First-principles data

| Crystal | Space group | Functional | Result |
|---|---|---|---|
| Sc6P2Te3S | C2/m, no. 12 | r2SCAN | average partial charge on scandium by Bader partitioning 1.61 e; average partial charge on phosphorus by Bader partitioning -2.03 e; average partial charge on tellurium by Bader partitioning -1.31 e; average partial charge on sulfur by Bader partitioning -1.67 e |
| Sc2Cu3Ga4 | Cmce, no. 64 | r2SCAN | average partial charge on scandium by Bader partitioning 1.52 e; average partial charge on copper by Bader partitioning -0.52 e; average partial charge on gallium by Bader partitioning -0.37 e |
| Hf5Ir3 | P6122, no. 178 | r2SCAN | average partial charge on hafnium by Bader partitioning 1.44 e; average partial charge on iridium by Bader partitioning -2.40 e |
| Rb6Te2O9 | C2/c, no. 15 | r2SCAN | average partial charge on rubidium by Bader partitioning 0.86 e; average partial charge on tellurium by Bader partitioning 3.13 e; average partial charge on oxygen by Bader partitioning -1.27 e |
| 2H-NbSe2 | P63/mmc | r2SCAN+rVV10 | average partial charge on niobium by Bader partitioning 1.53 e; average partial charge on selenium by Bader partitioning -0.77 e |
| full-Heusler Mn2TiSi | - | r2SCAN | average partial charge on manganese by Bader partitioning -0.27 e; average partial charge on titanium by Bader partitioning 1.17 e; average partial charge on silicon by Bader partitioning -0.63 e |
| TlHfTaO6 | P42nm, no. 102 | r2SCAN | average partial charge on thallium by Bader partitioning 1.72 e; average partial charge on hafnium by Bader partitioning 2.76 e; average partial charge on tantalum by Bader partitioning 3.07 e; average partial charge on oxygen by Bader partitioning -1.26 e |
| BaSc2Sb2O | P4/mmm, no. 123 | r2SCAN+rVV10 | average partial charge on barium by Bader partitioning 1.35 e; average partial charge on scandium by Bader partitioning 1.67 e; average partial charge on antimony by Bader partitioning -1.62 e; average partial charge on oxygen by Bader partitioning -1.45 e |
| Ba2ZnSb | Amm2 | r2SCAN+rVV10 | average partial charge on barium by Bader partitioning 1.17 e; average partial charge on zinc by Bader partitioning -0.79 e; average partial charge on antimony by Bader partitioning -1.55 e |
| Sc3Pd2CuAl3 | P-62m | r2SCAN | average partial charge on scandium by Bader partitioning 1.57 e; average partial charge on palladium by Bader partitioning -2.15 e; average partial charge on copper by Bader partitioning -2.52 e; average partial charge on aluminum by Bader partitioning 0.70 e |
| HgGeF5 | P-1, no. 2 | r2SCAN+rVV10 | average partial charge on mercury by Bader partitioning 0.82 e; average partial charge on germanium by Bader partitioning 2.79 e; average partial charge on fluorine by Bader partitioning -0.72 e |
| Sc4Fe7Ge6 | Im-3m | r2SCAN | average partial charge on scandium by Bader partitioning 1.54 e; average partial charge on iron by Bader partitioning -0.20 e; average partial charge on germanium by Bader partitioning -0.79 e |